DFT results

monoclinic HfO2 (space group P21/c), P on Hf's site, net spin 0 μB at charge +1 and 1 μB at charge 0, in a metastable form at charge 0
functional: DD-r2SCAN + one-dimensional multiphonon theory with HSE06 coupling
remark: one charge is never the lowest (negative U); from an extrapolated curve; near or past the s-wave limit, so it only shows fast capture; such values missed their lab check badly, and real capture can be far faster
electron trapping cross-section at room temperature, direct multiphonon mechanism, trap charge +1 before capture: 9.5e-13 cm²